## rhombohedral Cd2WGeO6 (space group R3, No. 146)
WC results
remark: doubtful: it includes the strain energy of another functional's geometry
E_f: -1.5 eV atom⁻¹